First-principles data

According to r2SCAN+rVV10, (tert-butyl)phosphine adsorbed on dried a-SiO2 substrate with strained Si exposed at the surface and free OH at 1.4 groups/nm² (slab cell with a surface area of 1.45 nm²) (remark: one patch of a glass that a learned potential made; the slab has a lower form) has an adsorption-induced change in cell dipole moment, positive with the positive end outward of 0.87 e Å, a shift in the adsorption energy due to zero-point vibrations of 0.07 eV and an adsorption entropy from harmonic vibrational frequencies at 250 °C and 1 bar of -177 J/(mol K).